crystal, space group, functional, specific surface energy [J/m2]
(100)-oriented YPtGe surface, Pnma, DFT (r2SCAN), 1.53